Calculated properties

GFN1-xTB (tight binding) gives Sn3Ge12Si (P3m1) an elastic tensor component C44 of 22.92 GPa, a ν_H of 0.331, a Vickers hardness (empirical model) of 3.798 GPa, a longitudinal acoustic velocity (polycrystalline average) of 4.412 km/s, a transverse sound velocity v_t of the polycrystalline aggregate of 2.219 km/s and a Debye temperature (elastic) of 251.7 K.
optB88-vdW gives TaSSe (R3m) an average volume per atom of 21.3 A^3/atom.
HSE06+D3 gives BiSbSe2Te (R-3m) an average volume per atom of 29.8 A^3/atom.
DFT (r2SCAN) gives BaZnPb2 (I4/mmm) (+1.5% strain along [110], no Poisson relaxation) a mean distance to the closest neighbouring atom of 3.317 angstrom, a shortest Ba–X distance (X in the first shell) of 3.291 angstrom and a first-shell Ba bond distance (max.) of 3.824 angstrom.
BEEF-vdW gives Ca6Zn2N (Fm-3m) (with the lattice vectors of Ca6Mg2N) (remark: doubtful) a density of states within about 0.2 eV of the Fermi energy of 0.830 states/eV per atom.
DFT (PBEsol) predicts that CrAg5 (Cmmm) (all spins aligned parallel) has a density of states within about 0.4 eV of the Fermi energy of 0.384 states/eV per atom, a spin polarization around the Fermi energy of 2.71 % and a maximum spin magnetic moment on a single atom of 3.709 μ_B.
DFT (PBEsol) gives epsilon-AuSn2 a density of states within about 0.4 eV of the Fermi energy of 0.352 states/eV per atom.
r2SCAN-L predicts that Ag5Cu3 (Amm2) (uniaxially strained by +1.6% along [010]) has a density of states within about 0.2 eV of the Fermi energy of 0.267 states/eV per atom.
DFT (r2SCAN) gives La3O (P6322) (with the lattice vectors of Y3O) a density of states within about 0.2 eV of the Fermi energy of 1.066 states/eV per atom.
PET-OMat-S (machine-learned potential) predicts that a 2D form of SbTeCl has an in-plane ⟨Y_2D⟩ of 29.13 N/m.
hybrid DFT (HSE06) gives Li5Ir6Al (Immm) a calculated electronic band gap of 0.00 eV.
DFT (PBEsol) gives Fe8Li3ZnGe4 (I4/mmm) a density of states within about 0.4 eV of the Fermi energy of 0.889 states/eV per atom, a spin polarization around the Fermi energy of -50.77 %, an elastic tensor component C11 of 107.2 GPa, an elastic tensor component C12 of 114.9 GPa, an elastic tensor component C13 of 53.85 GPa and an elastic tensor component C33 of 170.6 GPa.
hybrid DFT (HSE06) predicts that Sr2Cu3O5 (Cmmm) (-0.8% uniaxial strain along [100]) has a calculated electronic band gap of 0.00 eV.
GLLB-SC gives Pb2Cd4Se3Te3 (Cm) an electron band mass of 0.54 m0.
PET-OMat-S (machine-learned potential) gives ReNi7 (P-6m2) a shear modulus (VRH average) of 89.03 GPa, an aggregate Young's modulus Y (VRH) of 236.5 GPa, an elastic tensor component C11 of 370.8 GPa, an elastic tensor component C12 of 177.4 GPa, an elastic tensor component C13 of 141.8 GPa and an elastic tensor component C33 of 404.4 GPa.
r2SCAN+rVV10 gives FeSn2TaO8 (Immm) (remark: not the ground state) a magnetic moment per atom of 0.42 μ_B/atom.
mBEEF predicts that MoPt3Si5 (P3m1) has a ΔH_f of -0.34 eV atom⁻¹.
PET-MAD-S 1.6 (machine-learned potential) predicts that Cu2CdSiTe4 (Aem2) has a shear modulus (VRH average) of 17.45 GPa, an aggregate Young's modulus Y (VRH) of 46.80 GPa, a ν_H of 0.341, a longitudinal acoustic velocity (polycrystalline average) of 3.564 km/s, a transverse sound velocity v_t of the polycrystalline aggregate of 1.750 km/s and a Debye temperature (elastic) of 191.9 K.
DFT (r2SCAN) predicts that TaPd3Si5 (Imm2) has a ΔH_f of -0.12 eV atom⁻¹.
MS1 predicts that manganese aluminum (Pm-3m) (+1.6% (001) biaxial strain) has a density of states within about 0.2 eV of the Fermi energy of 0.611 states/eV per atom, a mean Fermi speed of 4.204 10⁵ m/s, a spin polarization around the Fermi energy of -5.17 %, a maximum spin magnetic moment on a single atom of 2.615 μ_B, a ΔE vs. the undeformed cell of 14.83 meV/atom and an average in-plane normal stress (+ tensile, − compressive) of -4.695 GPa. When unstrained MnAl (τ, P4/mmm) is measured, the ordered moment is 1.94 μB (for Mn).
DFT (PBEsol) predicts that aluminum phosphide (P63/mmc) has a density of states within about 0.2 eV of the Fermi energy of 0.166 states/eV per atom and a mean Fermi speed of 4.405 10⁵ m/s.
DFT-LDA predicts that TaMnIr6 (P4/mmm) (spins up-up-down) has a maximum spin magnetic moment on a single atom of 2.699 μ_B.
BEEF-vdW predicts that Mn23C6 (Fm-3m) (at 1.5 GPa) (remark: doubtful: the cells may be in different spin or electronic states, so their differences needn't come from the stated change) has a spin polarization around the Fermi energy of 9.10 % and a maximum spin magnetic moment on a single atom of 2.230 μ_B.
DFT (r2SCAN) gives Pb3CdSnTe5 (R3m) (R3m order with 29% unlike pairs) a calculated electronic band gap of 0.51 eV.